First-principles data

With r2SCAN, we obtain for interstitial Cu near the interface of amorphous SiO2 on amorphous InGaZnO4 (0.2 Å into the amorphous InGaZnO4 from interface 2, bonded to 4 O at charge +3, bonded to 2 O at charge +1) (remark: one site in one model; the glass itself may hold the carrier; not converged with the cell's size) a thermodynamic charge-state transition energy (+2/+1) measured from the valence band top of amorphous InGaZnO4 of 1.27 eV.
With r2SCAN, we obtain for substitutional magnesium (Mg_Ga) near the interface in an amorphous Al2O3-on-InGaZnO4 stack, both layers amorphous (0.2 Å from interface 2 in a-InGaZnO4, coordinated by 5 O) (remark: one site in one model; a metastable level in HSE06; the glass itself may hold the carrier; the same calculation in HSE06 missed its lab check) a thermodynamic charge-state transition energy (0/-1) measured from the valence band top of amorphous InGaZnO4 of 0.81 eV.